Computed values

reaction AlH(N(CH$_3$)$_2$)2* → AlH(N(CH$_3$)$_2$)* + N(CH$_3$)$_2$* on Al/Ru-terminated RuAl(110) by rev-vdW-DF2 => d$_{TS}$(Al-N), breaking bond 2.25 Å, magnitude of the imaginary frequency at the transition state in the rigid-slab approximation 95 cm-1, net atomic Bader charges summed over the adsorbate in the transition state 0.16 e, ΔZPE‡ (forward) 0.02 eV
N(CH$_3$)$_2$ loss from AlH$_2$(N(CH$_3$)$_2$)* to give AlH$_2$* + N(CH$_3$)$_2$* on NiAl(100) (Al-terminated) by rev-vdW-DF2 => d$_{TS}$(Al-N), breaking bond 2.99 Å, magnitude of the imaginary frequency at the transition state in the rigid-slab approximation 142 cm-1, net atomic Bader charges summed over the adsorbate in the transition state -1.74 e, ΔZPE‡ (forward) -0.08 eV